Computed values

Q: What does r2SCAN give for B2Zr in Cmmm?
A: The density is 6.08 g/cm³, the energy above competing phases is 33 meV/atom, the cohesive energy is 7.05 eV/atom and the states at Fermi level is 0.08 per eV per atom.
In experiments on B2Zr (P6/mmm), the density is 6.1 g/cm³ (theoretical density) and the cohesive energy is 484.15 kcal/mol (derived from the formation enthalpy).

Q: What does r2SCAN give for TlRaO3 in Pm-3m?
A: The density is 9.75 g/cm³, the energy above competing phases is 113 meV/atom, the cohesive energy is 3.85 eV/atom and the states at Fermi level is 0.30 per eV per atom.

Q: What does r²SCAN+rVV10 give for YAsO3 in P21/c?
A: The density is 5.56 g/cm³, the energy above competing phases is 70 meV/atom and the cohesive energy is 5.84 eV/atom.

Task: estimate the r2SCAN result for Li4NbO4 in P2/c.
Answer: density 3.23 g/cm³, energy above competing phases 99 meV/atom, cohesive energy 4.99 eV/atom and states at Fermi level 0.19 per eV per atom